{"formula": "zinc-blende SiGe", "sg": "F-43m", "case": "Ta migration by the interstitial mechanism, an ordered alloy, path: the lowest for long-range travel, charge 0", "xc": "HSE06", "remark": "a change of spin could lower the barrier; not checked against measurements", "lowest principal value of the elastic dipole difference, saddle point minus orientation-averaged ground state (positive = expansive) [eV]": 7.4, "middle eigenvalue of ΔP = P_saddle − ⟨P_ground state⟩, with ⟨ ⟩ the average over orientations (positive for lattice expansion) [eV]": 7.4, "highest principal value of the activation elastic dipole tensor (saddle point minus orientation-averaged ground state, positive for expansion) [eV]": 7.7}
{"formula": "monoclinic Ga2O3", "case": "interstitial Cu (Cu_{i}) diffusion, path: the lowest for long-range travel along one line, charge +1", "xc": "r2SCAN", "remark": "not checked against measurements", "lowest principal value of the elastic dipole difference, saddle point minus orientation-averaged ground state (positive = expansive) [eV]": -1.0, "middle eigenvalue of ΔP = P_saddle − ⟨P_ground state⟩, with ⟨ ⟩ the average over orientations (positive for lattice expansion) [eV]": -0.6, "highest principal value of the activation elastic dipole tensor (saddle point minus orientation-averaged ground state, positive for expansion) [eV]": 0.2}
{"formula": "fluorite-type CoSi2", "case": "Co-vacancy-assisted migration of Co-site Ti, path: the lowest for long-range travel", "xc": "r2SCAN", "remark": "not checked against measurements", "lowest principal value of the elastic dipole difference, saddle point minus orientation-averaged ground state (positive = expansive) [eV]": 1.0, "middle eigenvalue of ΔP = P_saddle − ⟨P_ground state⟩, with ⟨ ⟩ the average over orientations (positive for lattice expansion) [eV]": 10.8, "highest principal value of the activation elastic dipole tensor (saddle point minus orientation-averaged ground state, positive for expansion) [eV]": 15.3}
{"formula": "diamond (C)", "case": "C-vacancy-assisted migration of C-site In, path: the lowest for long-range travel, charge +1", "xc": "DD-r2SCAN", "remark": "the same calculation in r2SCAN missed its lab check", "lowest principal value of the elastic dipole difference, saddle point minus orientation-averaged ground state (positive = expansive) [eV]": -17.6, "middle eigenvalue of ΔP = P_saddle − ⟨P_ground state⟩, with ⟨ ⟩ the average over orientations (positive for lattice expansion) [eV]": 20.8, "highest principal value of the activation elastic dipole tensor (saddle point minus orientation-averaged ground state, positive for expansion) [eV]": 61.7}
{"formula": "Cu2O", "sg": "Pn-3m", "case": "interstitial Li (Li_{i}) diffusion, path: the lowest for long-range travel, charge +1", "xc": "PBEsol", "remark": "not checked against measurements", "lowest principal value of the elastic dipole difference, saddle point minus orientation-averaged ground state (positive = expansive) [eV]": 1.4, "middle eigenvalue of ΔP = P_saddle − ⟨P_ground state⟩, with ⟨ ⟩ the average over orientations (positive for lattice expansion) [eV]": 2.7, "highest principal value of the activation elastic dipole tensor (saddle point minus orientation-averaged ground state, positive for expansion) [eV]": 4.9}
{"formula": "Nb", "case": "Nb-vacancy-assisted migration of Nb-site Si, path: the lowest for long-range travel", "xc": "PBEsol", "remark": "an unconfirmed saddle; this method missed its lab check", "lowest principal value of the elastic dipole difference, saddle point minus orientation-averaged ground state (positive = expansive) [eV]": 1.6, "middle eigenvalue of ΔP = P_saddle − ⟨P_ground state⟩, with ⟨ ⟩ the average over orientations (positive for lattice expansion) [eV]": 3.1, "highest principal value of the activation elastic dipole tensor (saddle point minus orientation-averaged ground state, positive for expansion) [eV]": 3.1}
{"formula": "ZrSiO4", "sg": "I41/amd", "case": "H migration by the interstitial mechanism, path: the lowest for long-range travel along one line, charge +1", "xc": "HSE06", "remark": "not checked against measurements", "lowest principal value of the elastic dipole difference, saddle point minus orientation-averaged ground state (positive = expansive) [eV]": -1.7, "middle eigenvalue of ΔP = P_saddle − ⟨P_ground state⟩, with ⟨ ⟩ the average over orientations (positive for lattice expansion) [eV]": -0.6, "highest principal value of the activation elastic dipole tensor (saddle point minus orientation-averaged ground state, positive for expansion) [eV]": 2.1}
{"formula": "c-In2O3", "case": "interstitial Ca (Ca_{i}) diffusion, path: the lowest for long-range travel, charge +2", "xc": "HSE06", "remark": "not checked against measurements", "lowest principal value of the elastic dipole difference, saddle point minus orientation-averaged ground state (positive = expansive) [eV]": -2.5, "middle eigenvalue of ΔP = P_saddle − ⟨P_ground state⟩, with ⟨ ⟩ the average over orientations (positive for lattice expansion) [eV]": 7.0, "highest principal value of the activation elastic dipole tensor (saddle point minus orientation-averaged ground state, positive for expansion) [eV]": 15.7}